thermal MoSi2 ALD cycle MoO2Cl2/purge/Si2H6/purge on Si-terminated hex-MoSi2(10-11), doses: 10 Pa for 2 s then 100 Pa for 10 s, with 5 s purges; a mean-field microkinetic model on r2SCAN+rVV10//rev-vdW-DF2 (worse than guessing on published processes) (remark: this model missed its lab check; some by-products' volatility is assumed; saturation is unsure, as dense layers rebuild the surface; no growth of MoSi2, with solid SiO2 favoured; that may be false, as this functional puts deposition too far uphill; not yet steady); net Mo loading per cycle at T = 200 °C 0.00 atoms/nm²; net Si loading per cycle at T = 200 °C 0.00 atoms/nm²
molybdenum thermal ALD on the Mo(110) surface by alternating Mo(PF3)6 and N2O pulses, doses: 10 Pa for 2 s then 100 Pa for 10 s, with 5 s purges; a mean-field microkinetic model on RPBE//rev-vdW-DF2 (worse than guessing on published processes) (remark: this model missed its lab check; saturation is unsure, as dense layers rebuild the surface; no growth of Mo, with solid Mo4O11 favoured; that may be false, as this functional puts deposition too far uphill); net Mo loading per cycle at T = 100 °C 0.00 atoms/nm²; net Mo loading per cycle at T = 200 °C 0.00 atoms/nm²; net Mo loading per cycle at T = 300 °C 0.00 atoms/nm²; net Mo loading per cycle at T = 400 °C 0.00 atoms/nm²
thermal AB-cycle ALD of Mo3Si (A = MoI4, B = SiH3Cl) on Si-terminated Mo3Si(110), doses: 10 Pa for 2 s then 100 Pa for 10 s, with 5 s purges; a mean-field microkinetic model on RPBE//rev-vdW-DF2 (worse than guessing on published processes) (remark: this model missed its lab check; growth from the precursor alone may be false; some by-products' volatility is assumed; self-limited growth, off the film's composition); net Mo loading per cycle at T = 100 °C 3.6 atoms/nm²; net Si loading per cycle at T = 100 °C 7.3 atoms/nm²